Simulation summary

When In2TaNb2S6 in #155 is calculated with r2SCAN+rVV10, the calculated density is 5.52 g/cm3, the formation energy with respect to competing phases is 11 meV/atom, the cohesive energy is 5.25 eV atom⁻¹ and the density of states at the Fermi energy is 0.26 per eV per atom. When Rh2SF in #187 is calculated with DFT-PBE, the calculated density is 6.67 g/cm3, the formation energy with respect to competing phases is 202 meV/atom, the cohesive energy is 4.46 eV atom⁻¹ and the density of states at the Fermi energy is 0.37 per eV per atom. We ran DFT (r2SCAN) on Ca2CoO4 in #139 and found that its calculated density is 4.29 g/cm3, its formation energy with respect to competing phases is 32 meV/atom, its cohesive energy is 5.23 eV atom⁻¹ and its density of states at the Fermi energy is 0.30 per eV per atom. We ran DFT (r2SCAN) on EuGaSn in #194 and found that its calculated density is 7.06 g/cm3, its formation energy with respect to competing phases is -37 meV/atom, its cohesive energy is 3.43 eV atom⁻¹ and its density of states at the Fermi energy is 0.23 per eV per atom. We ran DFT (r2SCAN) on Co2Si2O7 in #162 and found that its calculated density is 3.90 g/cm3, its formation energy with respect to competing phases is 95 meV/atom and its cohesive energy is 5.67 eV atom⁻¹. When Ba3P14 in #2 is calculated with r2SCAN+rVV10, the calculated density is 2.81 g/cm3, the formation energy with respect to competing phases is 83 meV/atom and the cohesive energy is 3.86 eV atom⁻¹. When YCuTe2 in #156 is calculated with r2SCAN+rVV10, the calculated density is 6.10 g/cm3, the formation energy with respect to competing phases is 29 meV/atom and the cohesive energy is 4.42 eV atom⁻¹. We ran DFT (r2SCAN) on DyRhSi in #109 and found that its calculated density is 8.31 g/cm3 and its density of states at the Fermi energy is 0.464 per eV per atom. As measured, MgPdF6 (R-3) has a density of 4.21 g/cm³ (LiSbF6 type, X-ray). When MgPdF6 in R-3 is calculated with DFT (r2SCAN), the calculated density is 4.23 g/cm3, the formation energy with respect to competing phases is -69 meV/atom and the cohesive energy is 3.74 eV atom⁻¹. When NiMnF6 in Fm-3m is calculated with r2SCAN+U, the calculated density is 3.49 g/cm3. We ran DFT (r2SCAN) on NaGaH4 in P3121 and found that its calculated density is 2.08 g/cm3, its formation energy with respect to competing phases is 9 meV/atom and its cohesive energy is 2.37 eV atom⁻¹. When CoSnF6 in R-3 is calculated with r2SCAN+U, the calculated density is 4.51 g/cm3 and the formation energy with respect to competing phases is -73 meV/atom.